{"formula": "amorphous In-Ga-Zn oxide (In:Ga:Zn = 1:4:1)", "case": "Ga atom (bonded to 5 O; 3.44 Å from the defect) at an O vacancy (charge 0; the missing O was bonded to 1 In, 1 Ga and 1 Zn; nearest metals In at 2.3 Å, Zn at 2.3 Å, Ga at 2.6 Å, Ga at 2.6 Å and Zn at 3.2 Å)", "xc": "HSE06 on r2SCAN geometries", "remark": "such values missed their lab check; a learned potential made the glass; it may ionize in a larger cell; includes a lasting rearrangement of the glass", "⁷¹Ga C_Q [MHz]": -18.0}
{"formula": "polar o-Hf₀.₅Zr₀.₅O₂ with 6.25% of the cations replaced by Mg and 3.12% of the O sites left vacant as compensation", "case": "(111) film at -2% biaxial strain, one quasi-random Hf15Zr15Mg2O62 cell, uniform polarization reversal through the tetragonal structure", "xc": "DFT (LDA)", "remark": "not checked against measurements; the tetragonal structure is distorted", "energy barrier for polarization reversal [meV per formula unit]": 17.9, "E_reversed − E_initial (dopants fixed in place) [meV per formula unit]": 12.7, "c-axis spontaneous polarization, half the polarization change on switching [μC/cm2]": 45.3}
{"formula": "amorphous Al2O3 on amorphous InGaZnO4", "case": "Ga atom (bonded to 4 O at 1.80 to 2.01 Å and 1 F at 2.04 Å; bonded to the added F; 5.3 Å into the amorphous InGaZnO4 from the interface) at an O vacancy with added F (charge +1; 6.3 Å into the amorphous InGaZnO4 from the interface) in a stack", "xc": "r2SCAN ΔSCF on HSE06 geometries", "remark": "atoms' shifts narrowly missed their lab check; one small model of the interface", "Ga 2p binding energy shift with respect to the same atom without the defect [eV]": 0.56}
{"formula": "amorphous In-Zn oxide (In:Zn = 2:1)", "case": "In atom (bonded to 4 O; 3.80 Å from the defect) at an O vacancy (charge 0; the missing O was bonded to 3 In; nearest metals In at 1.6 Å, In at 2.0 Å, In at 2.1 Å, Zn at 3.6 Å and Zn at 3.6 Å)", "xc": "HSE06 on r2SCAN geometries", "remark": "such values missed their lab check, which had only other elements; a learned potential made the glass", "¹¹⁵In NQCC (C_Q) [MHz]": 195}